Task: estimate the r²SCAN+U+rVV10 result for the (2-21) surface of Ni9O10 (P-1).
Answer: surface energy 1.4 J/m2

Task: estimate the r2SCAN result for Ti47ReIn16 (Cm).
Answer: bulk modulus 103 GPa

Task: estimate the r²SCAN+rVV10 result for CaIn2Se4 (Cccm).
Answer: shear modulus 19 GPa and Young's modulus 48 GPa

Task: estimate the r2SCAN result for Mg3Mn4Si4 (Immm).
Answer: shear modulus 40 GPa and Young's modulus 102 GPa

Task: estimate the r2SCAN result for Ti5Sn3 (P6_3/mcm).
Answer: elongation of the equilibrium shape 1, flatness of the equilibrium shape 1.135, share of the equilibrium shape on its main form of face 25 %, mean surface energy of the equilibrium shape 1.59 J/m², formation energy of a 5 nm particle -0.153 eV per atom and sphericity of the equilibrium shape 0.96

Task: estimate the r2SCAN result for LaPt12B6 (Cmc2_1).
Answer: elongation of the equilibrium shape 1.02, flatness of the equilibrium shape 1.027, share of the equilibrium shape on its main form of face 26 %, mean surface energy of the equilibrium shape 1.31 J/m², formation energy of a 5 nm particle -0.270 eV per atom and sphericity of the equilibrium shape 0.95

Q: What does GLLB-SC give for Ba3Sc2O6 (I4/mmm)?
A: The computed excess of the least direct gap over the band gap in GLLB-SC is 0.00 eV.

Q: What does r2SCAN give for Sr2H3I (P-3m1)?
A: The volume is 20 Å³/atom.

Q: What does r2SCAN give for the (101) facet of Ag2GaBO4 (I-4) (on: cation)?
A: The adsorption energy of CO on a metal or metalloid ion is -0.89 eV.

Q: What does r2SCAN give for Y2RuIn (Fm-3m)?
A: The net magnetic moment is 0.0 μB/atom.

Task: estimate the r²SCAN+rVV10 result for the (100) facet of ScInS3 (C2/m).
Answer: surface energy 0.5 J/m2

Q: What does the study of doping limits (r²SCAN, against HSE06's band edges) give for chalcopyrite CdSnP2 (I-42d)?
A: The n-type doping limit below the conduction-band bottom is -0.379 eV and the p-type doping limit above the valence-band top is 0.15 eV.

Task: estimate the r2SCAN result for the (010) surface of Sr2La2O5 (Cmce).
Answer: surface energy 0.9 J/m2

Task: estimate the r2SCAN result for Sc4Ni3Rh (Pmmm).
Answer: volume 16 Å³/atom

Q: What does r²SCAN+rVV10 give for BaIn2Sb4 (P2_1/c)?
A: The bulk modulus is 25 GPa.

Task: estimate the the study of adsorption in HSE06 (starting from r²SCAN's structures) result for the (001) facet of PtAu2 (I4/mmm).
Answer: adsorption energy of H by HSE06 -0.042 eV, adsorption energy of CO by HSE06 -0.58 eV and adsorption energy of H less that of CO by HSE06 0.53 eV